DFT results

DFT (PBEsol) gives a S dopant on an O site (S$_{\mathrm{O}}$) in cubic Ni$_{2}$OTi$_{4}$ in Fd$\bar{3}$m, no. 227 (substitution level 1/4) a density of states within about 0.4 eV of the Fermi energy of 1.115 states/eV per atom and a largest atomic spin magnetic moment of 0.000 Bohr magnetons.
DFT (r2SCAN) predicts that an Al dopant on a C site (Al$_{\mathrm{C}}$) (site 1 of 3) in hexagonal silver(I) carbonate in P$\bar{6}$, no. 174 (substitution level 1/6) (remark: doubtful) has a ΔE$_{sub}$ of -1.50 eV.
PBEsol0 gives a W dopant on a Ca site (W$_{\mathrm{Ca}}$) in triclinic CaGe$_{2}$O$_{5}$ (substitution level 1/4) (remark: doubtful: the cell isn't fully relaxed) a computed largest gap near E$_{F}$ of 2.354 eV, a computed HOMO-LUMO gap of 0.000 eV, a total magnetic moment per cell of 3 Bohr magnetons and a largest atomic spin magnetic moment of 1.594 Bohr magnetons.
HSE12 gives the (11$\bar{2}$0) surface of rhombohedral C$_{3}$Mo$_{4}$ in R3m, no. 160 (thickness t = 7.5 Å) a work function of 4.24 eV.
hybrid DFT (HSE06) predicts that neutral antisite Ga on the P sublattice (Ga$_{\mathrm{P}}$) (next to 1 Ga and 3 In) in orthorhombic Ga$_{2}$InP$_{3}$ in Pmn2$_{1}$, no. 31 (24-atom supercell) (remark: doubtful: the moment doesn't fit the electron count, so bands are partly filled on this k-mesh) has a computed largest gap near E$_{F}$ of 0.220 eV, a computed HOMO-LUMO gap of 0.000 eV, a total magnetic moment per cell of 1 Bohr magnetons and a largest atomic spin magnetic moment of 0.145 Bohr magnetons.
DFT (PBEsol) gives the (10$\bar{1}$0) surface of hexagonal Au$_{2}$U in P6/mmm, no. 191 (thickness t = 16.6 Å) (remark: not the ground state) a density of states within about 0.2 eV of the Fermi energy of 1.778 states/eV per atom, a spin polarization around the Fermi energy of 76.78 % and a largest atomic spin magnetic moment of 2.461 Bohr magnetons.
DFT (PBEsol) predicts that a film with its surfaces parallel to the (010) planes of CdMgTe$_{5}$Zn$_{3}$ (film thickness ~9 Å, plane indexed on the ordered lattice) has an ionization potential of 5.34 eV.
optPBE-vdW predicts that the (100) surface of Fe5Ir4 in I4/mmm (7.8 Å film) has a work function of 4.78 eV.
DFT (r2SCAN) gives the (11$\bar{2}$0) surface of trigonal AlBaHSn in P3m1, no. 156 (thickness t = 6.9 Å) an ionization potential of 3.87 eV.
Measurements on undoped Cu2ZnSiS4 (orthorhombic, wurtzite-derived, Pmn21) find a band gap of 3.25 eV. DSH predicts that a Bi dopant on a Zn site (Bi$_{\mathrm{Zn}}$) in orthorhombic copper zinc silicon sulfide in Pmn2$_{1}$, no. 31 (substitution level 1/4) has a computed largest gap near E$_{F}$ of 1.304 eV, a computed HOMO-LUMO gap of 1.304 eV, a total magnetic moment per cell of 1 Bohr magnetons and a largest atomic spin magnetic moment of 0.303 Bohr magnetons.
DFT (r2SCAN) predicts that the (110) surface of tetragonal AgMgY$_{2}$ in P4/mmm, no. 123 (thickness t = 5.2 Å) has a ⟨d$_{NN}$⟩ of 3.013 angstrom, a vertical distance between the film's topmost and bottommost nuclei of 2.943 angstrom and a separation of the closest pair of atoms of 2.928 angstrom.
hybrid DFT (HSE06) gives the (010) surface of orthorhombic Ag$_{5}$AuZn$_{6}$ in Cmmm, no. 65 (thickness t = 6.6 Å) (remark: doubtful: the k-mesh, or the interpolation on it, may be too coarse) a work function of 4.50 eV.